At the r²SCAN+rVV10 level, LaNdSiS (I-4m2) shows a volume per atom of 26.8 Å^3/atom.
At the DFT-r2SCAN level, tetragonal Ba2O6TaY (I4/m) shows a volume per atom of 15.1 Å^3/atom.